Task: estimate the DFT (r2SCAN) result for GaAs in F-43m (in shear on (001) along [100], other stresses relaxed).
Answer: d(Ga–As) of the most stretched bond at shear strain γ = 17.5% 2.547 angstrom, d(Ga–As) of the most stretched bond at shear strain γ = 21% 2.567 angstrom, d(Ga–As) of the most stretched bond at shear strain γ = 24.5% 2.583 angstrom, d(Ga–As) of the most stretched bond at shear strain γ = 28% 2.596 angstrom, d(Ga–As) of the most stretched bond at shear strain γ = 29.9% 2.602 angstrom and d(Ga–As) of the most stretched bond at shear strain γ = 31.5% 2.605 angstrom